According to r2SCAN, an O atom (bonded to 2 In, 1 Ga and 1 Zn; 2.70 Å from the defect) at an O vacancy holding one H (charge -1; as H on metal; the missing O was bonded to 2 Ga and 1 Zn; nearest metals Zn at 1.4 Å, Ga at 1.4 Å, Ga at 2.0 Å, Zn at 3.4 Å and Zn at 3.7 Å) in a-InGaZnO<sub>4</sub> obtained at a quenching rate of 3 K ps⁻¹ (remark: not checked against measurements; a learned potential made the glass; it may ionize in a larger cell; metals trap two of the electrons, and in HSE06 such forms are almost never as stable as charge +1; without the cell's charged background, about 0.2 eV higher per unit of positive charge; with the core hole its sign may differ) has an initial-state O 1s core-level shift (CLS) from the mean O binding energy in the defect-free film of 0.01 eV and an initial-state ΔBE(O 1s) vs. the same atom without the defect of -0.41 eV.